First-principles data

When TiNiPt2AlGa (space group Pmm2) (1 + 1 superlattice) is calculated with HSE12, the computed band gap is 0.00 eV. We ran r²SCAN+SOC on Nb$_{2}$ZrN (space group P4/nmm) (remark: doubtful: it includes the strain energy of another functional's geometry) and found that its formation energy is -0.93 eV/atom.